DFT results

trigonal CuSbCl2I2 (space group P3m1) (at 2 GPa) was studied in r2SCAN+D4, where its DOS near EF (about ±0.2 eV) equals 0.588 states/eV per atom. Experimentally, Lu2O3 (Ia-3) has a Young's modulus of 178 GPa (ceramic). Experimentally, Lu2O3 (Mn2O3 type, Ia-3) has a shear modulus of 69.31 GPa (polycrystal, 293 K, 96% dense, resonance). Within PET-OMat-S (machine-learned potential), A-type Lu2O3 (space group P-3m1) is found to have a modulus of rigidity (Hill average) of 46.06 GPa, an E_Hill of 125.9 GPa, a C11 of 273.4 GPa, a C12 of 155.9 GPa, a C13 of 103.7 GPa and a C33 of 191.3 GPa.